Simulation summary

Task: estimate the r2SCAN+rVV10 result for CsLuGeS3 [P21/m].
Answer: electron effective mass m<sub>n</sub>* (density of states) 2.1 m0, conduction-band effective DOS at 300 K 7.4e+19 cm⁻³, gap to the next-higher conduction band 0.86 eV, hole mass 0.97 m0, effective hole mass for density of states calculations 3.0 m0 and 300 K effective density of valence-band states N<sub>V</sub> 1.3e+20 cm⁻³

Q: What does DFT (r2SCAN) give for GdYO<sub>3</sub> [Pnma]?
A: The electron effective mass m<sub>n</sub>* (density of states) is 21 m0, the conduction-band effective DOS at 300 K is 2.5e+21 cm⁻³, the spacing of the two lowest conduction bands in the spin channel of the CBM is 0.00 eV, the hole mass is 4.3 m0, the effective hole mass for density of states calculations is 3.6 m0 and the 300 K effective density of valence-band states N<sub>V</sub> is 1.7e+20 cm⁻³.

Q: What does r2SCAN+U give for Cs<sub>2</sub>K<sub>4</sub>Fe<sub>2</sub>O<sub>5</sub> [C2/m]?
A: The electron effective mass m<sub>n</sub>* (density of states) is 0.56 m0, the conduction-band effective DOS at 300 K is 1e+19 cm⁻³, the spacing of the two lowest conduction bands in the spin channel of the CBM is 0.71 eV, the hole mass is 16 m0, the effective hole mass for density of states calculations is 13 m0 and the 300 K effective density of valence-band states N<sub>V</sub> is 1.2e+21 cm⁻³.

Q: What does DFT (r2SCAN) give for NaAg<sub>2</sub>AsS<sub>4</sub> [I-42m]?
A: The electron effective mass m<sub>n</sub>* (density of states) is 0.28 m0, the conduction-band effective DOS at 300 K is 3.7e+18 cm⁻³, the gap to the next-higher conduction band is 1.68 eV, the hole mass is 0.94 m0, the effective hole mass for density of states calculations is 1.5 m0 and the 300 K effective density of valence-band states N<sub>V</sub> is 4.6e+19 cm⁻³.